DFT results

Crystal; Functional; Remark; Result
P adsorbed on free-standing single-layer 2H-MoS2; HSE06; "the same atoms are lower as another defect; not checked against measurements"; formation energy when neutral (from black P) 2.91 eV
Ta_Hf point defect in suspended monolayer 1T-HfS2; HSE06; "a lower bound, as the guest's own compounds aren't counted; not checked against measurements"; "formation energy in charge state 0, Hf-rich conditions, with Ta in equilibrium with bcc Ta 2.40 eV; formation energy in charge state 0, S-rich conditions, with Ta in equilibrium with bcc Ta -2.92 eV"
an adatom of Y on free-standing monolayer 2H-MoSe2; HSE06; "the same atoms are lower as another defect; not checked against measurements"; E_f (q = 0) vs. hcp Y 2.39 eV
substitutional defect Cu_S in an unsupported 2H-WS2 sheet one monolayer thick; HSE06; not checked against measurements; formation energy when neutral (from fcc Cu and α-S) 3.78 eV
substitutional defect Co_Se in an unsupported 2H-WSe2 sheet one monolayer thick; rev-vdW-DF2; "a lower bound, as the guest's own compounds aren't counted; not checked against measurements"; "uncharged-defect formation energy (W-rich, μ_Co from bulk hcp Co) 3.06 eV; uncharged-defect formation energy (Se-rich, μ_Co from bulk hcp Co) 3.80 eV"
Te-site N2 substitutional in a freestanding trigonal-prismatic (2H) MoTe2 monolayer; r2SCAN+rVV10; not checked against measurements; formation enthalpy of the neutral defect with respect to N2(g) and Te(s) 2.42 eV
Sn adatom on freestanding monolayer 1T-SnS2; HSE06; "depends on the cell's size; not checked against measurements"; "E_f^0 referenced to α-tin 0.99 eV; neutral-state formation energy at the Sn-rich chemical potential limit 0.99 eV; neutral-state formation energy at the S-rich chemical potential limit 2.34 eV"
OH_Se in free-standing monolayer 1T-HfSe2; HSE06; "depends on the cell's size; not checked against measurements"; formation energy when neutral (from O2 gas, H2 gas and solid Se) -1.53 eV
free-standing WSi2N4 monolayer with W at the Si site; rev-vdW-DF2; not checked against measurements; formation energy when neutral (from bcc W and diamond-structure Si) 5.13 eV
Se-for-Mo substitution in a suspended 2H Janus MoSSe monolayer; r2SCAN+rVV10; not checked against measurements; formation energy when neutral (from solid Se and bcc Mo) 5.90 eV
Cl adatom on freestanding monolayer 1T-SnSe2; r2SCAN+rVV10; not checked against measurements; zero-charge defect formation energy, Cl2 gas reservoir 0.24 eV
Br_Se point defect in suspended monolayer 1T-ZrSe2; HSE06; "depends on the cell's size; not checked against measurements"; ΔH_f for q = 0 with solid Br and solid Se as reservoirs -0.01 eV
Te on Se's site in free-standing monolayer GaSe; rev-vdW-DF2; "a lower bound, as the guest's own compounds aren't counted; not checked against measurements"; "neutral defect formation energy under Ga-rich conditions, with μ_Te referenced to solid Te -0.49 eV; neutral defect formation energy under Se-rich conditions, with μ_Te referenced to solid Te 0.57 eV"
Zr_S point defect in suspended monolayer 1T-ZrS2; HSE06; "depends on the cell's size; the same atoms are lower as another defect; not checked against measurements"; "formation energy when neutral (from hcp Zr and α-S) 4.27 eV; neutral-state formation energy at the Zr-rich chemical potential limit 1.62 eV; neutral-state formation energy at the S-rich chemical potential limit 9.56 eV"
Y on Se's site in free-standing monolayer 1T-PtSe2; r2SCAN+rVV10; "depends on the cell's size; the same atoms are lower as another defect; a lower bound, as the guest's own compounds aren't counted; not checked against measurements"; "uncharged-defect formation energy (Pt-rich, μ_Y from bulk hcp Y) -0.89 eV; uncharged-defect formation energy (Se-rich, μ_Y from bulk hcp Y) -0.35 eV"